Computed values

SrBi2ZrO6 (space group R3) was studied in r²SCAN shifted to the HSE06 gap, where its energy at which direct absorption first reaches 1 per micrometre equals 4.28 eV, its theoretical blueshift of the absorption onset from the bandgap equals 0.07 eV, its energy at which direct absorption first reaches 10 per micrometre equals 4.33 eV, its α$_{direct}$ at λ = 589 nm equals 0.00 per μm and its η$_{max}$ of an ideal 0.5 μm thick solar cell (direct transitions only) equals 0.0 %.

Within r²SCAN shifted to the HSE06 gap, monoclinic As$_2$CaO$_8$Sn (space group C2/m) is found to have an energy at which direct absorption first reaches 1 per micrometre of 4.85 eV, a theoretical blueshift of the absorption onset from the bandgap of 0.53 eV, an energy at which direct absorption first reaches 10 per micrometre of 5.94 eV, an α$_{direct}$ at λ = 589 nm of 0.00 per μm and a η$_{max}$ of an ideal 0.5 μm thick solar cell (direct transitions only) of 0.0 %.

Within r²SCAN shifted to the HSE06 gap, monoclinic AsBrO$_4$Th (space group C2/m) is found to have an energy at which direct absorption first reaches 1 per micrometre of 5.06 eV, a theoretical blueshift of the absorption onset from the bandgap of 0.61 eV, an energy at which direct absorption first reaches 10 per micrometre of 5.42 eV, an α$_{direct}$ at λ = 589 nm of 0.00 per μm and a η$_{max}$ of an ideal 0.5 μm thick solar cell (direct transitions only) of 0.0 %.

triclinic Bi$_6$F$_8$O$_5$ (space group P1) was studied in r²SCAN shifted to the HSE06 gap+SOC, where its energy at which direct absorption first reaches 1 per micrometre equals 3.94 eV, its theoretical blueshift of the absorption onset from the bandgap equals 0.31 eV, its energy at which direct absorption first reaches 10 per micrometre equals 4.55 eV, its α$_{direct}$ at λ = 589 nm equals 0.00 per μm and its η$_{max}$ of an ideal 0.5 μm thick solar cell (direct transitions only) equals 0.1 %.

monoclinic C$_{14}$H$_{10}$O$_5$ (space group C2/c) was studied in r²SCAN+rVV10 shifted to the HSE06 gap, where its energy at which direct absorption first reaches 1 per micrometre equals 3.96 eV, its theoretical blueshift of the absorption onset from the bandgap equals 0.07 eV, its energy at which direct absorption first reaches 10 per micrometre equals 3.97 eV, its α$_{direct}$ at λ = 589 nm equals 0.00 per μm and its η$_{max}$ of an ideal 0.5 μm thick solar cell (direct transitions only) equals 0.0 %.

C13H13NO3 (space group P-1) was studied in r²SCAN+rVV10 shifted to the HSE06 gap, where its energy at which direct absorption first reaches 1 per micrometre equals 3.76 eV, its theoretical blueshift of the absorption onset from the bandgap equals 0.03 eV, its energy at which direct absorption first reaches 10 per micrometre equals 3.91 eV, its α$_{direct}$ at λ = 589 nm equals 0.00 per μm and its η$_{max}$ of an ideal 0.5 μm thick solar cell (direct transitions only) equals 0.4 %.

monoclinic O$_6$Se$_2$Te (space group P2$_1$/c) was studied in r²SCAN shifted to the HSE06 gap, where its energy at which direct absorption first reaches 1 per micrometre equals 3.00 eV, its theoretical blueshift of the absorption onset from the bandgap equals 0.14 eV, its energy at which direct absorption first reaches 10 per micrometre equals 3.53 eV, its α$_{direct}$ at λ = 589 nm equals 0.00 per μm and its η$_{max}$ of an ideal 0.5 μm thick solar cell (direct transitions only) equals 4.3 %.

tetragonal F$_4$GeSr (space group P4/nmm) was studied in r²SCAN+rVV10 shifted to the HSE06 gap, where its energy at which direct absorption first reaches 1 per micrometre equals 5.32 eV, its theoretical blueshift of the absorption onset from the bandgap equals 0.00 eV, its energy at which direct absorption first reaches 10 per micrometre equals 5.34 eV, its α$_{direct}$ at λ = 589 nm equals 0.00 per μm and its η$_{max}$ of an ideal 0.5 μm thick solar cell (direct transitions only) equals 0.0 %.

Within r²SCAN shifted to the HSE06 gap, monoclinic alumina (Al$_2$O$_3$) (space group C2/c) is found to have an energy at which direct absorption first reaches 1 per micrometre of 6.69 eV, a theoretical blueshift of the absorption onset from the bandgap of 0.15 eV, an energy at which direct absorption first reaches 10 per micrometre of 8.15 eV, an α$_{direct}$ at λ = 589 nm of 0.00 per μm and a η$_{max}$ of an ideal 0.5 μm thick solar cell (direct transitions only) of 0.0 %.

Rb2(SH)Br (space group P21/m, monoclinic) was studied in r²SCAN+rVV10 shifted to the HSE06 gap, where its energy at which direct absorption first reaches 1 per micrometre equals 4.64 eV, its theoretical blueshift of the absorption onset from the bandgap equals 0.09 eV, its energy at which direct absorption first reaches 10 per micrometre equals 5.80 eV, its α$_{direct}$ at λ = 589 nm equals 0.00 per μm and its η$_{max}$ of an ideal 0.5 μm thick solar cell (direct transitions only) equals 0.0 %.

Within r²SCAN+rVV10 shifted to the HSE06 gap, monoclinic C$_5$H$_5$BBrNO$_2$ (space group P2$_1$/c) is found to have an energy at which direct absorption first reaches 1 per micrometre of 4.59 eV, a theoretical blueshift of the absorption onset from the bandgap of 0.09 eV, an energy at which direct absorption first reaches 10 per micrometre of 4.78 eV, an α$_{direct}$ at λ = 589 nm of 0.00 per μm and a η$_{max}$ of an ideal 0.5 μm thick solar cell (direct transitions only) of 0.0 %.

Within r²SCAN+U shifted to the HSE06 gap, monoclinic AcB$_2$CeO$_6$ (space group C2/c) is found to have an energy at which direct absorption first reaches 1 per micrometre of 4.42 eV, a theoretical blueshift of the absorption onset from the bandgap of 0.16 eV, an energy at which direct absorption first reaches 10 per micrometre of 7.94 eV, an α$_{direct}$ at λ = 589 nm of 0.00 per μm and a η$_{max}$ of an ideal 0.5 μm thick solar cell (direct transitions only) of 0.0 %.